Simulation summary

SCAN+rVV10 gives a (100)-oriented Rb₂KTcO₄ surface (space group I4̄) (15.8 Å thick) a valence band maximum below the vacuum level of 2.97 eV.
HSE06 gives Cr3Fe3GeAs2 (space group P-62m) a near-Fermi-level density of states (DOS, window half-width ≈ 0.2 eV) of 0.246 states/eV per atom, a spin polarization around the Fermi energy of -28.77 % and a max. atomic spin moment m_s of 3.204 μB.
MACE-MPA-0 (machine-learned potential) predicts that Ba₂AgO₄ (space group Fmmm) has an atomic volume of 17.0 Å³/atom.
LC-ωPBE predicts that RbKAlF₅ (space group Pmmm) has a calculated maximum gap around the Fermi energy of 13.97 eV and a calculated E_LUMO − E_HOMO of 13.97 eV.
HSE06+D3 predicts that an ultrathin sheet of ScBr₂I (space group C2/m) (1L) has a calculated energy gap of 3.88 eV.
LDA predicts that a (001)-oriented Ca₂WO₅ surface (space group C2) (21.5 Å thick) (remark: doubtful: it includes the strain energy of another functional's geometry) has an E_surf of 0.71 J m-2.
r²SCAN predicts that AgZn₄ (space group C2/m) has a lattice constant a of 8.703 Å, a lattice parameter b of 3.871 Å and a lattice constant c of 6.154 Å.
HSE03 gives a (112̄0)-oriented InGaAl₃P₅ surface (space group R3m) (3.9 Å thick) a conduction band minimum below the vacuum level of 3.52 eV.
r²SCAN gives a neutral As monovacancy (site 1 of 6) in InGaAl₄As₆ (space group Cm) (36-atom cell, μ_i = μ_i(pure element)) a defect formation energy of 4.25 eV.
GAM predicts that NbPd₉Al₂ (space group P4/mmm) has a near-Fermi-level density of states (DOS, window half-width ≈ 0.4 eV) of 0.449 states/eV per atom.
PBEsol gives a neutral Li monovacancy (12-fold site) in Li₃PrSb₂ (space group P3̄m1) (simulation box of 36 atoms) a near-Fermi-level density of states (DOS, window half-width ≈ 0.4 eV) of 1.041 states/eV per atom, a spin polarization around the Fermi energy of 88.92 %, a net magnetic moment of the simulation cell (spin only) of 11.31 μB and a max. atomic spin moment m_s of 2.075 μB.
LDA gives a neutral I vacancy in K5PdO2I (space group P4/mmm) (36-atom cell) (remark: doubtful) a net magnetic moment of the simulation cell (spin only) of 0.464 μB and a max. atomic spin moment m_s of 0.030 μB.